Simulation summary

crystal, case, functional, remark, initial-state contribution to the O 1s binding energy shift from the average over O atoms in the defect-free film [eV], change in the atom's initial-state O 1s binding energy on introducing the defect [eV]
low-density a-InGaZnO4 (ρ = 5.24 g/cm³), "O atom (bonded to 2 In and 2 Zn; 3.13 Å from the defect) at an O vacancy holding one H (charge +1; as H on metal; the missing O was bonded to 1 In, 1 Ga and 1 Zn; nearest metals Ga at 1.5 Å, Zn at 2.4 Å, In at 3.3 Å, Zn at 3.4 Å and Zn at 3.4 Å)", r2SCAN meta-GGA, "not checked against measurements; a learned potential made the glass; without the cell's charged background, about 0.2 eV higher per unit of positive charge; with the core hole its sign may differ", 0.45, 0.11